DFT results

SrZn2Cl2F4 (Cm, No. 8) was studied in r2SCAN meta-GGA, where its mean distance from F to its nearest neighbour equals 1.999 Å and its mean distance from Cl to its nearest neighbour equals 2.306 Å. Within DFT (PBEsol), FrPtCl5F (Cm, No. 8) is found to have a mean distance from F to its nearest neighbour of 1.968 Å and a mean distance from Cl to its nearest neighbour of 2.291 Å.